Computed values

Crystal & Symmetry & Case & Functional & Remark & Highest optical phonon frequency at Γ [cm⁻¹] \\
\hline
Rh2CuSn & Fm-3m & same cell size and shape as Rh2CuGe & PET-OMat-S (machine-learned potential) & without LO-TO splitting & 254 \\
MgZn4S5 & I-4m2 & - & PBEsol & without LO-TO splitting & 405 \\
FeSc3N & Pm-3m & - & PBEsol & without LO-TO splitting & 476 \\
Zr3C2N & P-3m1 & - & MACE-MPA-0 (machine-learned potential) & without LO-TO splitting & 591 \\
CsRbV2N4 & F-43m & +2% uniaxial deformation along [110], cell otherwise fixed & r2SCAN & without LO-TO splitting & 1030 \\
Y2AgGe & Amm2 & - & PBEsol & without LO-TO splitting & 189 \\
lithium nitride (Li3N) & Pm-3m & - & PBEsol & without LO-TO splitting & 685 \\
La2IrCuC & P4/mmm & - & HSE06 & without LO-TO splitting & 812 \\
CoPt3 & I4/mmm & - & HSE06 & without LO-TO splitting & 200 \\
Al3P2As & I-4m2 & (001) biaxial strain, ε = +1.5% & PBEsol & without LO-TO splitting & 425 \\
Fe6SbSi & P4/mmm & - & PBEsol & without LO-TO splitting & 337 \\
Sn5S2Se2Te & R3m & (10-10) biaxial strain, ε∥ = +2.4%, ε⊥ = 0 & r2SCAN & doubtful: the cells may differ in a second way, such as a distortion that only some of them made, so their differences needn't come from the stated change; without LO-TO splitting & 215 \\
MnPt5 & Cmmm & +2% biaxial strain in the (010) plane, other dimensions held & r2SCAN & without LO-TO splitting & 198 \\
Al8P4As3Sb & P3m1 & -2.25% uniaxial strain along [11-20], other dimensions held & SevenNet-0 (machine-learned potential) & without LO-TO splitting & 425 \\
YOs2Al2B & P4/mmm & - & PBEsol & without LO-TO splitting & 660 \\
Ca8SnGeP2 & I4/mmm & at p = 2 GPa & PBEsol & without LO-TO splitting & 236 \\
Pb3Sn2Se2Te3 & R3m & - & MACE-MPA-0 (machine-learned potential) & without LO-TO splitting & 152 \\
Mg2Sc6C & Fm-3m & - & HSE06 & without LO-TO splitting & 487 \\
La3Te2S & P-3m1 & - & HISS & without LO-TO splitting & 255 \\
GaAlP2 & Pmc2_1 & - & PBEsol & without LO-TO splitting & 434 \\
wurtzite-stannite MgCu2SiS4 & - & (010) biaxial strain, ε = -2.4% & PBEsol & without LO-TO splitting & 525 \\
VAl2W3 & P4/mmm & - & r2SCAN & without LO-TO splitting & 351 \\
γ′-trinickel aluminide & Pm-3m & (110) biaxial strain, ε = +3.6% & SOGGA & without LO-TO splitting & 352 \\
sodium hydrogen sulfide (NaHS) & I4/m & - & PBEsol & without LO-TO splitting & 2301 \\
Ni5Ag & P4/mmm & - & PET-OMat-S (machine-learned potential) & without LO-TO splitting & 275 \\
LaCO3F & P-62m & - & PBEsol & without LO-TO splitting & 1449 \\
CrB-type YGe & Cmcm & shear strain of +2.4% between the [010] and [100] directions & LDA & without LO-TO splitting & 216 \\
Mg3BN3 & P63/m & at 3 GPa & r2SCAN & without LO-TO splitting & 1020 \\
Cs4SeS5 & Cm & same cell size and shape as Fr4SeS5 & PBEsol & without LO-TO splitting & 455 \\
Fr2CuCl5 & P4/mmm & - & PBEsol & without LO-TO splitting & 303 \\
AlSnTe3 & P-31m & (0001) biaxial strain, ε = -2% & LDA & without LO-TO splitting & 296 \\
Ag2TeI4 & I4/m & (100) biaxial strain, ε = -1.6% & MACE-MPA-0 (machine-learned potential) & without LO-TO splitting & 132 \\